Task: estimate the r²SCAN result for Ba<sub>4</sub>N<sub>4</sub>Zr [P-1, #2] (remark: without LO-TO splitting).
Answer: highest zone-center phonon frequency 650 cm⁻¹